Calculated properties

formula  space group  case  method  remark  result
MgZn5Te6  P3m1  gold-for-zinc substitution (site 2 of 5), on 1 of 15 sublattice sites  revTPSS  doubtful  cell spin magnetic moment 0.319 μ_B; maximum site-projected spin moment 0.045 μ_B
Cu2HgSnS4  I-42m  V substituting for Sn, 1 in 4  AM05  -  cell spin magnetic moment 0.926 μ_B; maximum site-projected spin moment 1.120 μ_B
Mg2PdO4  Cmmm  iridium-for-palladium substitution, on 1 of 4 sublattice sites  r²SCAN  -  cell spin magnetic moment 1 μ_B; maximum site-projected spin moment 0.573 μ_B
Al7P6As  R3m  neutral Al vacancy (site 7 of 7), 56-atom cell  PBEsol+D3(BJ)  doubtful: the moment doesn't fit the electron count, so bands are partly filled on this k-mesh  cell spin magnetic moment 1.223 μ_B; maximum site-projected spin moment 0.248 μ_B
GaAlTeS  P3m1  Sb substituting for Te, 1 in 9  rVV10  doubtful: the moment doesn't fit the electron count, so bands are partly filled on this k-mesh  cell spin magnetic moment 0.555 μ_B; maximum site-projected spin moment 0.079 μ_B
V4O9N  P1  close pair  LDA+U  -  cell spin magnetic moment 1.999 μ_B; maximum site-projected spin moment 1.081 μ_B
Rb2NaIrCl6  I4/m  neutral chlorine vacancy (6-fold site), 30-atom supercell  GGA-PBEsol  -  cell spin magnetic moment 1.001 μ_B; maximum site-projected spin moment 0.607 μ_B
pyrite-type GeN2  Pa-3  chlorine-for-germanium substitution, on 1 of 8 sublattice sites  TASK  -  cell spin magnetic moment 1 μ_B; maximum site-projected spin moment 0.244 μ_B
MoTe2  -  Al substituting for Mo in a sheet, 1 in 12  N12-SX  -  cell spin magnetic moment 0.999 μ_B; maximum site-projected spin moment 0.138 μ_B
Ca3Al3Si2TaO14  P321  Cd substituting for Al, 1 in 9  r²SCAN  doubtful: the cell isn't fully relaxed  cell spin magnetic moment 1 μ_B; maximum site-projected spin moment 0.233 μ_B
Sc4C3  I-43d  Pb substituting for Sc, 1 in 16  SCAN  -  cell spin magnetic moment 0.990 μ_B; maximum site-projected spin moment 0.104 μ_B
geikielite (magnesium titanate)  -  chromium-for-magnesium substitution, on 1 of 14 sublattice sites  r²SCAN  -  cell spin magnetic moment 4 μ_B; maximum site-projected spin moment 2.821 μ_B
Ba3Fe3Si2NbO14  P321  Ga substituting for Si, 1 in 4  r2SCAN+rVV10  not the ground state  cell spin magnetic moment 29 μ_B; maximum site-projected spin moment 3.855 μ_B
Rb2KMnF6  I4/m  neutral F vacancy (4-fold site), 30-atom cell  GGA-PBEsol  -  cell spin magnetic moment 13 μ_B; maximum site-projected spin moment 3.961 μ_B
Ba4Nb2O9  P63/m  cesium-for-barium substitution (site 3 of 3), on 1 of 8 sublattice sites  r²SCAN  -  cell spin magnetic moment 1 μ_B; maximum site-projected spin moment 0.285 μ_B
NaCl-type gallium nitride  -  vanadium-for-gallium substitution, on 1 of 16 sublattice sites  r2SCAN+D3(BJ)-ATM  -  cell spin magnetic moment 1.998 μ_B; maximum site-projected spin moment 1.712 μ_B
In7AlN8  P3m1  neutral nitrogen vacancy (site 1 of 8), 48-atom supercell  MS-PBEl  doubtful: the moment doesn't fit the electron count, so bands are partly filled on this k-mesh  cell spin magnetic moment 0.750 μ_B; maximum site-projected spin moment 0.068 μ_B
A-type yttrium oxide  P-3m1  molybdenum-for-yttrium substitution, on 1 of 12 sublattice sites  GGA-PBEsol  -  cell spin magnetic moment 3.002 μ_B
K2Li2ZrTe4  C222  niobium-for-zirconium substitution, on 1 of 4 sublattice sites  GGA-PBEsol  -  cell spin magnetic moment 1 μ_B; maximum site-projected spin moment 0.623 μ_B
Zn2SSe  Pm  antimony-for-sulfur substitution (site 1 of 3), on 1 of 6 sublattice sites  mBJ  doubtful  cell spin magnetic moment 0.333 μ_B; maximum site-projected spin moment 0.097 μ_B
Mn2VPO7  Cm  neutral vanadium interstitial, 33-atom supercell  r²SCAN  -  cell spin magnetic moment 35 μ_B; maximum site-projected spin moment 4.296 μ_B
Ba2LuBiO6  C2/m  germanium-for-bismuth substitution, on 1 of 4 sublattice sites  MS1  -  cell spin magnetic moment 1 μ_B; maximum site-projected spin moment 0.187 μ_B
NiC2N2S2  C2/m  Ga substituting for Ni, 1 in 4  rVV10  -  cell spin magnetic moment 5 μ_B; maximum site-projected spin moment 1.202 μ_B
Sn3S4Se2  -  neutral selenium vacancy in a sheet, 36-atom supercell  GGA-PBEsol  doubtful  cell spin magnetic moment 0.500 μ_B; maximum site-projected spin moment 0.036 μ_B